First-principles data

Ge (Fd-3m, #227), (100) cleavage, fracture between adjacent planes of atoms initially 1.42 Å apart; r2SCAN; traction (at a rigid opening of 0.15 Å) 9.81 GPa; traction (at a rigid opening of 0.3 Å) 17.6 GPa; traction (at a rigid opening of 0.45 Å) 23.0 GPa; traction (at a rigid opening of 0.6 Å) 24.3 GPa; traction (at a rigid opening of 0.8 Å) 22.8 GPa; traction (at a rigid opening of 1.05 Å) 18.2 GPa
Cu (Fm-3m, #225), cleavage fracture on a (111) plane decorated with S_Cu substitutional defects, S areal density 9.04 nm⁻², i.e. 1 per 2 in-plane primitive cells, uncharged cell, interlayer spacing 2.06 Å at the cut; r2SCAN; traction (at a rigid opening of 2.2 Å) 1.64 GPa